{"formula": "trigonal ordered Mg0.5Zn0.5S0.75Se0.25(11-20) surface", "sg": "P3m1, no. 156", "case": "3.9 Å thick", "xc": "SevenNet-l3i5 (machine-learned potential)", "surface energy σ [J/m^2]": 0.4}
{"formula": "CsCl-type TiZn(110) surface", "case": "11.0 Å thick", "xc": "PBEsol", "surface energy σ [J/m^2]": 2.1}
{"formula": "CuPt-ordered Ga0.5Al0.5As(11-20) surface", "case": "8.1 Å thick", "xc": "PBE+D3(BJ)", "remark": "doubtful: it includes the strain energy of another functional's geometry", "surface energy σ [J/m^2]": 0.9}
{"formula": "copper (Cu)", "case": "(001) face, 10.9 Å thick", "xc": "CHGNet 0.3.0 (machine-learned potential)", "surface energy σ [J/m^2]": 1.0, "lab value": "Cu (fcc, Fm-3m): mean surface energy 1.75 J/m²"}
{"formula": "SnGeSeTe", "sg": "R3m", "case": "(11-20) surface, 4.2 Å film", "xc": "PBE", "remark": "doubtful: it includes the strain energy of another functional's geometry", "surface energy σ [J/m^2]": 0.1}
{"formula": "rhombohedral TaCu(11-20) surface", "sg": "R-3m, no. 166", "case": "8.4 Å thick", "xc": "MACE-MPA-0 (machine-learned potential)", "surface energy σ [J/m^2]": 1.8}
{"formula": "tetragonal SrZn2Ag(110) surface", "sg": "P4/mmm, no. 123", "case": "9.7 Å thick", "xc": "PBE+D3", "remark": "doubtful: it includes the strain energy of another functional's geometry", "surface energy σ [J/m^2]": 0.7}
{"formula": "tetragonal WNi(110) surface", "sg": "P4/mmm, no. 123", "case": "9.4 Å thick", "xc": "PBE", "remark": "doubtful: it includes the strain energy of another functional's geometry", "surface energy σ [J/m^2]": 2.8}
{"formula": "monoclinic ordered Mg0.25Cd0.5Zn0.25S(010) surface", "sg": "Cm, no. 8", "case": "8.0 Å thick", "xc": "PBEsol+D3", "remark": "doubtful: it includes the strain energy of another functional's geometry", "surface energy σ [J/m^2]": 0.6}
{"formula": "TaVH", "sg": "Cm", "case": "(010) surface, 4.8 Å film", "xc": "PBEsol", "surface energy σ [J/m^2]": 2.9}
{"formula": "cubic sodium thioantimonate(001) surface", "case": "7.1 Å thick", "xc": "r2SCAN", "surface energy σ [J/m^2]": 0.3}
{"formula": "orthorhombic NbWMo(010) surface", "sg": "Fmm2, no. 42", "case": "9.0 Å thick", "xc": "LDA", "surface energy σ [J/m^2]": 3.1}
{"formula": "tetragonal TiWCr2C2(110) surface", "sg": "P4mm, no. 99", "case": "4.3 Å thick", "xc": "MACE-MPA-0 (machine-learned potential)", "surface energy σ [J/m^2]": 2.3}
{"formula": "Pt2GeSi", "sg": "P21/m", "case": "(010) surface, 5.5 Å film", "xc": "LDA", "remark": "doubtful: it includes the strain energy of another functional's geometry", "surface energy σ [J/m^2]": 1.6}
{"formula": "hexagonal Laves phase ZrOs2(10-10) surface", "case": "4.5 Å thick", "xc": "PBEsol", "surface energy σ [J/m^2]": 3.0}
{"formula": "orthorhombic In2BAs3(100) surface", "sg": "Imm2, no. 44", "case": "3.9 Å thick", "xc": "r2SCAN", "surface energy σ [J/m^2]": 0.4}
{"formula": "α-cristobalite silica(001) surface", "sg": "P43212, no. 96", "case": "7.0 Å thick", "xc": "PBE+rVV10L", "remark": "doubtful: it includes the strain energy of another functional's geometry", "surface energy σ [J/m^2]": 2.0, "lab value": "SiO2 (phase not stated): mean surface energy 0.307 J/m² (silica)"}
{"formula": "cubic indium (In)", "sg": "Im-3m, no. 229", "case": "(110) face, 10.8 Å thick", "xc": "optB88-vdW", "surface energy σ [J/m^2]": 0.4, "lab value": "In (I4/mmm): mean surface energy 0.63 J/m² (generally measured just below melting point)"}
{"formula": "GaAl4As5", "sg": "Cm", "case": "(010) surface, 4.0 Å film", "xc": "r2SCAN", "surface energy σ [J/m^2]": 0.7}
{"formula": "antifluorite lithium sulfide(111) surface", "case": "16.4 Å thick", "xc": "LDA", "remark": "doubtful: it includes the strain energy of another functional's geometry", "surface energy σ [J/m^2]": 0.5}
{"formula": "orthorhombic ZrNiGe2(100) surface", "sg": "Pmn21, no. 31", "case": "3.9 Å thick", "xc": "PBE", "surface energy σ [J/m^2]": 1.2}
{"formula": "Hf2TaC3", "sg": "P-3m1", "case": "(10-10) surface, 8.3 Å film", "xc": "r2SCAN", "remark": "doubtful: it includes the strain energy of another functional's geometry", "surface energy σ [J/m^2]": 3.8}
{"formula": "VNbCN", "sg": "P3m1", "case": "(11-20) surface, 5.8 Å film", "xc": "PBE", "remark": "doubtful: it includes the strain energy of another functional's geometry", "surface energy σ [J/m^2]": 2.8}
{"formula": "Cu2As", "sg": "P4/nmm", "case": "(001) surface, 5.9 Å film", "xc": "PET-OMat-S (machine-learned potential)", "surface energy σ [J/m^2]": 0.6}
{"formula": "Zn2STe", "sg": "P3m1", "case": "(11-20) surface, 8.1 Å film", "xc": "PET-MAD-S 1.6 (machine-learned potential)", "surface energy σ [J/m^2]": 0.2}
{"formula": "trigonal ordered Sn0.25Si0.75C(11-20) surface", "sg": "P3m1, no. 156", "case": "8.0 Å thick", "xc": "PET-OMAD-S (machine-learned potential)", "surface energy σ [J/m^2]": 2.1}
{"formula": "orthorhombic Fe2Co(010) surface", "sg": "Fmmm, no. 69", "case": "10.1 Å thick", "xc": "EAM (force field)", "surface energy σ [J/m^2]": 1.7}
{"formula": "rhombohedral AlBNAs(11-20) surface", "sg": "R3m, no. 160", "case": "4.9 Å thick", "xc": "PET-OMAD-S (machine-learned potential)", "surface energy σ [J/m^2]": 1.3}
{"formula": "orthorhombic Li2PdO2(010) surface", "sg": "Immm, no. 71", "case": "7.6 Å thick", "xc": "r2SCAN", "surface energy σ [J/m^2]": 0.7}
{"formula": "orthorhombic RuZnB4(110) surface", "sg": "Pmm2, no. 25", "case": "9.8 Å thick", "xc": "PET-OMat-S (machine-learned potential)", "surface energy σ [J/m^2]": 0.5}
{"formula": "orthorhombic nickel monosilicide (NiSi)", "sg": "Pmmn, no. 59", "case": "(010) face, 9.9 Å thick", "xc": "PW91", "remark": "doubtful: it includes the strain energy of another functional's geometry", "surface energy σ [J/m^2]": 1.6}
{"formula": "monoclinic Nb2W2Mo(100) surface", "sg": "C2/m, no. 12", "case": "6.5 Å thick", "xc": "PET-MAD-S 1.6 (machine-learned potential)", "surface energy σ [J/m^2]": 2.9}